formula, symmetry, case, functional, remark, result
HfWO4, Cmmm, "(010) surface, 6.9-Å-thick slab", LDA, -, "near-Fermi-level density of states (DOS, window half-width ≈ 0.2 eV) 0.735 states/eV per atom"
Ni3Cd2Sn2, C2/m, "(001) surface, 9.8-Å-thick slab", optB88-vdW, -, "near-Fermi-level density of states (DOS, window half-width ≈ 0.2 eV) 0.713 states/eV per atom"
HfRe2, P6_3/mmc, "(10-10) surface, 9.0-Å-thick slab", optB88-vdW, -, "near-Fermi-level density of states (DOS, window half-width ≈ 0.2 eV) 0.972 states/eV per atom"
YRh2Ge2, I4/mmm, "(100) surface, 6.1 Å film", r²SCAN+rVV10, -, "near-Fermi-level density of states (DOS, window half-width ≈ 0.2 eV) 0.544 states/eV per atom"
NiPdSi2, P2_1, "(100) surface, 13.5-Å-thick slab", r2SCAN, -, "near-Fermi-level density of states (DOS, window half-width ≈ 0.2 eV) 0.316 states/eV per atom"
Nb3Te4, P63/m, "(0001) surface, 3.6 Å film", optB88-vdW, -, "near-Fermi-level density of states (DOS, window half-width ≈ 0.2 eV) 0.765 states/eV per atom"
cadmium selenide, -, "(110) thin film, around 8 angstroms thick, outermost selenium swapped out for tellurium", r2SCAN, -, "near-Fermi-level density of states (DOS, window half-width ≈ 0.2 eV) 0.227 states/eV per atom"
nickel germanide, -, "(100) thin film, around 8 angstroms thick, outermost germanium swapped out for aluminum", PBE, -, "near-Fermi-level density of states (DOS, window half-width ≈ 0.2 eV) 0.563 states/eV per atom"
VNbO4, P-42_1m, "(100) surface, 7.0-Å-thick slab", LDA, -, "near-Fermi-level density of states (DOS, window half-width ≈ 0.2 eV) 0.526 states/eV per atom; spin polarization ratio near the Fermi energy 83.38 %; largest on-site spin moment 1.217 μB"
NaMnP, P4/nmm, "(100) surface, 5.6-Å-thick slab", PBE, -, "near-Fermi-level density of states (DOS, window half-width ≈ 0.2 eV) 0.534 states/eV per atom; spin polarization ratio near the Fermi energy -50.38 %; largest on-site spin moment 2.588 μB"
iridium oxide, P4_2/mnm, "(100) surface, 11.4-Å-thick slab", LDA, -, "near-Fermi-level density of states (DOS, window half-width ≈ 0.2 eV) 0.755 states/eV per atom"
D022 vanadium trialuminide, -, "(100) surface, 7.5-Å-thick slab", PBE, -, "near-Fermi-level density of states (DOS, window half-width ≈ 0.2 eV) 0.815 states/eV per atom"
AuLiGa, F-43m, -, RPBE+D3, -, "near-Fermi-level density of states (DOS, window half-width ≈ 0.2 eV) 0.427 states/eV per atom; average Fermi velocity 8.828 10⁵ m/s"
nickel diarsenide, Fm-3m, -, PW91, -, "near-Fermi-level density of states (DOS, window half-width ≈ 0.2 eV) 0.292 states/eV per atom"
Hf2SSe2Te, Cm, "isolated sheet, 2L", LDA, "doubtful: differences from other cells or methods may come from unequal k-meshes, smearings or other settings", "near-Fermi-level density of states (DOS, window half-width ≈ 0.2 eV) 0.100 states/eV per atom"
Hf2Zr2CN3, R3m, -, PBEsol, -, "near-Fermi-level density of states (DOS, window half-width ≈ 0.2 eV) 0.286 states/eV per atom"
ε-Cu3Sn, Pmmn, "(100) surface, 8.5-Å-thick slab", LDA, -, "near-Fermi-level density of states (DOS, window half-width ≈ 0.2 eV) 0.319 states/eV per atom"
β-LiPb, -, "(110) surface, 7.4-Å-thick slab", revPBE, -, "near-Fermi-level density of states (DOS, window half-width ≈ 0.2 eV) 0.405 states/eV per atom"
TaMo, -, "(100) film, about 10 Å thick, with Ti for the outermost Ta", vdW-DF-cx, -, "near-Fermi-level density of states (DOS, window half-width ≈ 0.2 eV) 1.247 states/eV per atom"
Mg3Au, -, "(0001) thin film, ~13 Å thick", PBE, -, "near-Fermi-level density of states (DOS, window half-width ≈ 0.2 eV) 0.339 states/eV per atom"
NiCuZn2, P4/mmm, "(110) surface, 7.7-Å-thick slab", PBEsol, -, "near-Fermi-level density of states (DOS, window half-width ≈ 0.2 eV) 0.409 states/eV per atom"
L21 Co2MnSi, -, "(110) surface, 5.9-Å-thick slab", PBE, -, "near-Fermi-level density of states (DOS, window half-width ≈ 0.2 eV) 0.834 states/eV per atom; spin polarization ratio near the Fermi energy 9.01 %; largest on-site spin moment 3.319 μB"
Hf2Zr3N5, C2/m, -, r²SCAN+SOC, -, "near-Fermi-level density of states (DOS, window half-width ≈ 0.2 eV) 0.313 states/eV per atom"
Ta3CN2, Amm2, "(010) surface, 18.4-Å-thick slab", RPBE, -, "near-Fermi-level density of states (DOS, window half-width ≈ 0.2 eV) 0.346 states/eV per atom"